{"formula": "amorphous indium-zinc oxide (1:2 In:Zn)", "case": "Zn atom (bonded to 3 O; to 4 O without the defect; 1.91 Å from the defect) at an O vacancy (charge 0; the missing O was bonded to 2 In and 2 Zn; nearest metals In at 1.5 Å, Zn at 1.9 Å, Zn at 2.4 Å, In at 2.5 Å and Zn at 2.9 Å)", "xc": "DFT-r2SCAN", "remark": "such values missed their lab check; a learned potential made the glass; includes a lasting rearrangement of the glass", "⁶⁷Zn quadrupolar coupling constant C_Q [MHz]": 14.4, "asymmetry η_Q of the quadrupole coupling tensor": 0.52}
{"formula": "amorphous In-Zn oxide (In:Zn = 1:5)", "case": "Zn atom (bonded to 4 O at 1.95 to 2.02 Å), defect-free, quenched sample 3", "xc": "HSE06 on r2SCAN geometries", "remark": "such values missed their lab check; a learned potential made the glass", "⁶⁷Zn quadrupolar coupling constant C_Q [MHz]": 12.6}
{"formula": "amorphous gallium-zinc oxide (1:1 Ga:Zn)", "case": "Zn atom (with a share of the trapped electrons; neighbours O at 1.93, 2.13 and 2.21 Å; nearest metal Ga at 2.39 Å; 1.84 Å from the defect) at an O vacancy (charge 0; the missing O was bonded to 2 Ga and 1 Zn; nearest metals Ga at 1.4 Å, Zn at 1.8 Å, Ga at 2.0 Å, Zn at 3.1 Å and Zn at 3.2 Å)", "xc": "HSE06 on r2SCAN geometries", "remark": "such values missed their lab check; a learned potential made the glass", "⁶⁷Zn quadrupolar coupling constant C_Q [MHz]": 25.8, "asymmetry η_Q of the quadrupole coupling tensor": 0.77}
{"formula": "amorphous gallium-zinc oxide (1:5 Ga:Zn)", "case": "Zn atom (bonded to 4 O; 3.35 Å from the defect) at interstitial H (charge -1; as a hydroxyl; nearest metals Zn at 2.2 Å, Zn at 2.4 Å, Zn at 2.4 Å, Zn at 2.4 Å and Zn at 2.8 Å)", "xc": "LAK on r2SCAN geometries", "remark": "such values missed their lab check; a learned potential made the glass; it may ionize in a larger cell; metals trap two of the electrons, and in HSE06 such forms are almost never as stable as charge +1; includes a lasting rearrangement of the glass", "⁶⁷Zn quadrupolar coupling constant C_Q [MHz]": 13.9}